{"formula": "ordered GeTe₀.₂₅S₀.₇₅", "sg": "No. 221", "xc": "MACE-MPA-0 (machine-learned potential)", "G_VRH [GPa]": 34.27, "modulus of elasticity (Hill average) [GPa]": 87.51, "Γ-point frequency of the computational cell's topmost phonon branch [cm⁻¹]": 165.7, "Poisson's ratio (Hill)": 0.277, "isotropic aggregate VP [km/s]": 4.790, "isotropic aggregate VS [km/s]": 2.662}